Calculated properties

beta-LiAg [Pm-3m] was studied in PBE, where its formation energy equals -0.21 eV/atom.